Simulation summary

| crystal | symmetry | theory | Be3HgS4–Be3CdS4 mixing energy (P-43m endmembers as reference) [meV/atom] |
|---|---|---|---|
| ordered Be3Cd0.5Hg0.5S4 | F-43m | HSE06 | -0.021 |